amorphous Si3N4 (4.3 NH2 and 4.3 NH per nm²) relative to amorphous SiO2 (4.1 OH per nm²), initial uptake of dimethylbis(methylcyclopentadienyl)hafnium with no inhibitor, precursor at 10 Pa by transition-state theory on HSE06-D3(BJ)//r²SCAN+rVV10 (no better than guessing on published processes) (remark: r2SCAN+rVV10 missed its lab check on sticking probabilities; first steps on ideal surfaces, not a film's selectivity; one patch of a glass that a learned potential made; the slab has a lower form; this approach missed its lab check on selectivity) => difference in log10 uptake rate between Si3N4 and SiO2 (150 °C, first minus second) -7.2, difference in log10 uptake rate between Si3N4 and SiO2 (250 °C, first minus second) -6.3, difference in log10 uptake rate between Si3N4 and SiO2 (350 °C, first minus second) -5.5